When gaseous MgH(NMe2) (name: (dimethylamido)hydridomagnesium) is calculated with ωB97X-D3(BJ), the centre-to-ligand Mg–H distance is 1.696 Å, the Mg–N distance is 1.897 Å and the θ(H–Mg–N) is 180 degrees.

When gaseous MgH2 (name: magnesium dihydride) is calculated with ωB97X-D3(BJ), the centre-to-ligand Mg–H distance is 1.703 Å and the H–Mg–H angle is 180 degrees.

When gaseous MgH(tBu) (name: (tert-butyl)hydridomagnesium) is calculated with ωB97X-D3(BJ), the centre-to-ligand Mg–H distance is 1.710 Å, the centre-to-ligand Mg–C distance is 2.109 Å and the θ(C–Mg–H) is 180 degrees.

We ran ωB97X-D3(BJ) on gaseous MgH(OiPr) (name: hydrido(isopropoxo)magnesium) and found that its centre-to-ligand Mg–H distance is 1.691 Å, its Mg–O distance is 1.768 Å and its θ(H–Mg–O) is 179 degrees.

When gaseous MgH(NEtMe)⁻ (doublet, anion of: (ethylmethylamido)hydridomagnesium) is calculated with ωB97X-D3(BJ), the centre-to-ligand Mg–H distance is 1.786 Å, the Mg–N distance is 1.975 Å and the θ(H–Mg–N) is 118 degrees.

When gaseous MgH(iPr)⁻ (doublet, anion of: hydrido(isopropyl)magnesium) is calculated with ωB97X-D3(BJ), the centre-to-ligand Mg–H distance is 1.790 Å, the centre-to-ligand Mg–C distance is 2.168 Å and the θ(C–Mg–H) is 120 degrees.

When gaseous MgH(OH)⁻ (doublet, anion of: hydrido(hydroxo)magnesium) is calculated with ωB97X-D3(BJ), the centre-to-ligand Mg–H distance is 1.777 Å, the Mg–O distance is 1.877 Å and the θ(H–Mg–O) is 125 degrees.